Simulation summary

When the gas-phase dissociative ionization e⁻ + BH2(OiPr) → BH(OiPr) + H⁺ + 2 e⁻ is calculated with CCSD(T)//ωB97X-D3(BJ) (remark: not checked against measurements), the thermochemical threshold energy at 0 K is 18.03 eV.
We ran PBE0-D3(BJ)//ωB97X-D3(BJ) on the gas-phase dissociative ionization e⁻ + HfCl2(NMe2)2 → HfCl2(NMe2) + NMe2⁺ + 2 e⁻ (remark: not checked against measurements; a ground state's spin is unsure; the ion is taken intact, though it has a lower isomer) and found that its thermochemical threshold energy at 0 K is 12.70 eV.
When the gas-phase electron-impact dissociative ionization Mo(CO)5(N2) + e⁻ → N2⁺ + Mo(CO)5 + 2e⁻ is calculated with ωB97M-V//ωB97X-D3(BJ) (remark: not checked against measurements), the thermochemical threshold energy at 0 K is 16.72 eV.
We ran B2GP-PLYP-D3(BJ)//ωB97X-D3(BJ) on the dissociative attachment process e + TeHF → H⁻ + TeF in the gas phase (remark: not checked against measurements) and found that its thermochemical threshold energy at 0 K is 2.02 eV.
We ran CCSD(T)//ωB97X-D3(BJ) on the gas-phase dissociative electron attachment e⁻ + IrMe3 → IrMe2⁻ + CH3 (remark: not checked against measurements; a ground state's spin is unsure) and found that its thermochemical threshold energy at 0 K is 1.52 eV.
We ran PBE0-D3(BJ)//ωB97X-D3(BJ) on F⁻ formation from gaseous TaFCl by electron-induced ion-pair dissociation, leaving TaCl⁺ (remark: not checked against measurements; a ground state's spin is unsure) and found that its thermochemical threshold energy at 0 K is 10.77 eV.
We ran r²SCAN-D4//ωB97X-D3(BJ) on the gas-phase dissociative ionization e⁻ + SiMe2Br2 → SiMe2Br⁺ + Br + 2 e⁻ (remark: not checked against measurements) and found that its thermochemical threshold energy at 0 K is 10.84 eV.
We ran ωB97M-V//ωB97X-D3(BJ) on the gas-phase dissociative ionization e⁻ + HfEtCl2 → HfEtCl⁺ (rearranged) + Cl + 2 e⁻ (remark: not checked against measurements) and found that its thermochemical threshold energy at 0 K is 11.81 eV.